| Crystal | Symmetry | Theory | Remark | Electron effective mass m* [m_0] |
|---|---|---|---|---|
| Sb6WO12 | R-3 | r2SCAN+D3(BJ) | doubtful | 1.24 |
| TiZr2Se3H3I3 | Cm | r2SCAN+D3(BJ) | - | 1.06 |
| ScLuCCl2 | P2/m | r2SCAN+D3(BJ) | - | 0.57 |
| SnCaNa2STe3 | Cm | hybrid DFT (HSE06) | - | 0.43 |
| Sn4AsIBr4 | Cm | DFT (r2SCAN) | - | 0.23 |
| TeSeO6 | Pnn2 | DFT (r2SCAN) | - | 0.43 |
| HgMg5O6 | P-3m1 | DFT (PBEsol) | - | 0.48 |
| Ga2SnTe | I-42d | DFT (r2SCAN) | doubtful: the gap is so narrow that the bands may be inverted | 0.02 |
| ZnLi2SiTe4 | I-42m | hybrid DFT (HSE06) | - | 0.25 |
| TaS2H | R3m | rVV10 | doubtful | 0.70 |
| ZrHfBa2Si2O10 | P-1 | vdW-DF | - | 1.44 |
| AlGa4P5 | R3m | rMS-RPBEl | - | 0.37 |